Calculated properties

Compound  Space group  Theory  Remark  Enthalpy of formation [eV atom⁻¹]  experiment
Sc2 Sn1 Te1  No. 122  hybrid DFT (HSE06)  doubtful: it includes the strain energy of another functional's geometry  -0.50  -
Al6 Cr1 Zr1  No. 123  DFT (PBEsol)  -  -0.29  -
Ga4 Y5  No. 12  hybrid DFT (HSE06)  doubtful: it includes the strain energy of another functional's geometry  -0.69  -
Cu1 Hf1 Sn1  No. 194  DFT (r2SCAN)  -  -0.28  -
Ba2 O6 Y1 Zr1  No. 12  SCAN  doubtful: it includes the strain energy of another functional's geometry  -3.38  -
Al1 Ga5 P2 Sb4  No. 5  DFT (LDA)  doubtful: it includes the strain energy of another functional's geometry  -0.20  -
Ta7 W1  No. 166  SevenNet-l3i5 (machine-learned potential)  -  -0.03  -
Al1 Cu1 Ir1 Ni1  No. 47  PET-OMat-S (machine-learned potential)  -  -0.39  -
Se3 Sn2 Te1 Zn2  No. 99  hybrid DFT (HSE06)  doubtful: it includes the strain energy of another functional's geometry  -0.37  -
As4 Te1 Y5  No. 71  vdW-DF  doubtful: it includes the strain energy of another functional's geometry  -1.60  -
Ag1 Co2 Sn4  No. 166  DFT (r2SCAN)  -  0.07  -
As4 Mg2 Si1 Sn1  No. 121  PET-MAD-S 1.6 (machine-learned potential)  -  -0.37  -
Au4 Ga1 Mg3  No. 123  DFT (LDA)  doubtful: it includes the strain energy of another functional's geometry  -0.51  -
Be4 Cd1 Te5  No. 156  DFT (r2SCAN)  -  -0.42  -
CaSnF6  Fm-3m  vdW-DF-C09  -  -3.10  -
Cd1 P2 Si1  No. 115  RPA@r²SCAN  -  -0.17  Cd1 P2 Si1 (I-42d): formation enthalpy = -108.8 kJ/mol, or -0.2819 eV/atom
C4H6N2Te3  No. 14  PBEsol+D3(BJ)  doubtful: it includes the strain energy of another functional's geometry  0.26  -
Cu2 S3 Si1 Te1 Zn1  No. 1  PET-OMat-S (machine-learned potential)  -  -0.42  -
In2Ga2P3As  P3m1  PET-OMAD-S (machine-learned potential)  -  -0.24  -
Se1 Ti1  No. 187  MS1  -  -1.16  Se1 Ti1 (phase not stated): formation enthalpy = -222 kJ/mol (298.15 K, provisional value, uncertainty 42 kJ/mol, phase homogeneity range uncertain, calorimetry)
chalcopyrite CdSiAs2  No. 122  DFT (r2SCAN)  -  -0.20  formation enthalpy = -74.5 kJ/mol
Al2 Cd2 Te5  No. 164  DFT (r2SCAN)  doubtful: it includes the strain energy of another functional's geometry  -0.47  -
Al2 Bi2 Se5  No. 164  hybrid DFT (HSE06)  doubtful: it includes the strain energy of another functional's geometry  -0.48  -
Cr1 Fe1 Ge1 Rh1  No. 216  MACE-MPA-0 (machine-learned potential)  -  -0.10  -